When chalcopyrite-type LiPN2 is calculated with GGA-PBEsol, the m_e* is 0.44 m₀.
We ran MACE-MPA-0 (machine-learned potential) on SrCaPt3Zn [R3m, #160] (+1.5% [1-100] uniaxial strain, lateral dimensions fixed) and found that its lowest Γ-point phonon frequency excluding acoustic modes (imaginary reported as negative) is 70.90 1/cm.
When SeO2 [C2/c, #15] is calculated with DD-RSH-CAM, the theoretical minimum direct band gap is 5.348 eV.
When CaSc2HfO6 [R-3, #148] is calculated with GW (G0W0@PBEsol), the theoretical band gap is 6.67 eV.
When Cu6InSn [P-6m2, #187] is calculated with HSE, the N(E) within ~0.2 eV of E_F is 0.243 states/eV per atom.
We ran PET-MAD-S 1.6 (machine-learned potential) on MgZn3SSe3 [P3m1, #156] and found that its cell volume per atom is 22.8 A^3/atom.
We ran optB86b-vdW on Ag3Te [Pm-3m, #221] and found that its N(E) within ~0.2 eV of E_F is 0.229 states/eV per atom and its mean Fermi speed is 10.46 10⁵ m/s.
When Mg6In2N [Fm-3m, #225] is calculated with r²SCAN (remark: without LO-TO splitting), the maximum zone-center phonon frequency (no LO-TO splitting) is 441 1/cm.
We ran HSE on LiIn2NbO6 [R3, #146] and found that its theoretical minimum direct band gap is 4.539 eV.
When Mg2Cd3Se2Te3 [Imm2, #44] is calculated with LDA, the m_e* is 0.09 m₀.
When Y2Sc2CAs2 [I4/mmm] (on the lattice of Y2Sc2CSb2) is calculated with r²SCAN, the mean distance to the closest neighbouring atom is 2.573 Å and the average distance from the As site to its 9 nearest neighbors is 3.147 Å.
When Ru2PtAl3 [Cmmm] (at 1.5 GPa) is calculated with LDA, the N(E) within ~0.2 eV of E_F is 0.272 states/eV per atom.
We ran MACE-MPA-0 (machine-learned potential) on IrCu2Ga [P4/mmm, #123] and found that its lowest Γ-point phonon frequency excluding acoustic modes (imaginary reported as negative) is 107.6 1/cm.
We ran PET-OMAD-S (machine-learned potential) on V10InGa [C2/m] (-1% biaxial strain in the (100) plane) and found that its lowest Γ-point phonon frequency excluding acoustic modes (imaginary reported as negative) is 81.41 1/cm.
We ran r²SCAN on Na2LuScSeS3 [Pm, #6] and found that its cell volume per atom is 21.6 A^3/atom.
We ran GGA-PBEsol on CaS3 [Aea2, #41] and found that its hole conductivity effective mass (directional harmonic mean) is 0.606 m₀.
When Rb2YScS4 [P-3m1, #164] is calculated with PET-MAD-S 1.6 (machine-learned potential), the lowest Γ-point phonon frequency excluding acoustic modes (imaginary reported as negative) is 49.69 1/cm.
When ordered Sr0.5Ca0.5S3 [P-4, #81] is calculated with r2SCAN+D3(BJ), the total (electronic + ionic) dielectric constant is 15.2.
We ran TM on ordered Mg0.5Cd0.5Se [P-4m2, #115] and found that its cell volume per atom is 27.1 A^3/atom.
We ran HSEsol on Sc2GeTe [P6_3/mmc, #194] and found that its theoretical band gap is 0.00 eV.
When As2Se3 [P-3m1, #164] is calculated with RPA@r2SCAN, the formation energy from the elements is -0.08 eV per atom. When As2Se3 (phase not stated) is measured, the formation enthalpy is -24.5 kcal/mol, or -0.212 eV/atom (298 K).
We ran r²SCAN on Cs2MgPbS4 [I-42m] and found that its m_e* is 0.64 m₀.
When ScPd2 [Fddd, #70] is calculated with BEEF-vdW, the formation energy from the elements is -0.83 eV per atom.
We ran HSE on Rb2SnCl4Br2 [I4/mmm, #139] (remark: doubtful: it includes the strain energy of another functional's geometry) and found that its formation energy from the elements is -1.52 eV per atom.